Calculated properties

Ni at the Ir(111)/TiN(111) coincidence interface with N-terminated TiN, 1 solute per 1.02 nm², 16:13 surface unit cell match, twist angle 13.9°, TiN strain 0.8% and 0.8% / GGA-PBEsol (remark: not checked against measurements; an idealized interface, with no sites tried inside the TiN) / energy change on moving the solute from a substitutional site in bulk Ir to the most stable segregation site: -1.02 eV
W-doped Σ9 (221)[1-10] symmetric tilt grain boundary of fcc Ir, solute on the Ir site 3.7 Å away from the interface plane, boundary area of 0.89 nm² per solute atom / r²SCAN (remark: this method missed its lab check) / dopant or impurity segregation energy, bulk Ir substitutional site as zero (negative if trapped): -0.20 eV